First-principles data

amorphous InGaZnO4 of low density (4.75 g/cm³), O atom (bonded to 1 In and 2 Ga at 1.81 to 2.23 Å), defect-free, quenched sample 1 by HSE06 on r2SCAN geometries (remark: such values missed their lab check; a learned potential made the glass; the sign means little, as η is near 1) -> ¹⁷O quadrupolar coupling constant C_Q 3.88 MHz